single Sb atom on free-standing ML 1H-WS2 with one empty S column; RPBE on r²SCAN+rVV10 geometries (remark: the same calculation in r2SCAN+rVV10 missed its lab check); transition-state energy relative to the isolated atom, for passage through the sheet 3.18 eV; energy at the top of the pass-through path measured from the adatom state on the pristine monolayer 3.09 eV
single Cr atom on freestanding pristine monolayer 1T-PtSe2; rev-vdW-DF2 on r²SCAN+rVV10 geometries (remark: the same calculation in r2SCAN+rVV10 missed its lab check; may not be converged); transition-state energy relative to the isolated atom, for passage through the sheet -1.52 eV